Calculated properties

Formula; Symmetry; System; Method; Remark; Calculated band gap [eV]
monoclinic Ta2W2MoS10; Cm, #8; freestanding sheet, 2 layers; HISS; doubtful; 0.32
tetragonal Sr2MnO3Cl(100) slab; P4/nmm, #129; 7.7 Å film; r2SCAN; -; 0.54
tetragonal Y2ScTe2(101) slab; P4/mbm, #127; 12.4 Å film; HSE06; -; 0.00
hexagonal TiCo3(10-10) slab; P6_3/mmc, #194; 10.9 Å film; PBEsol; -; 0.00
orthorhombic Rb2Ni3S4(110) slab; Fmmm, #69; 5.0 Å film; HISS; -; 1.03
tetragonal Mo5Pt4(110) slab; I4/mmm, #139; 11.8 Å film; r2SCAN; -; 0.00
Ca2AuGa; P4/mmm; (110) surface, 10.1 Å film; HISS+SOC; -; 0.00
Hf3ZrC2Sn2; P3m1; -; r²SCAN+D3(BJ)-ATM; -; 0.00